| Compound | Symmetry | Functional | Theoretical electronic band gap [eV] |
|---|---|---|---|
| AlZn2AgTe4 | I-42m | GGA-PBEsol | 1.07 |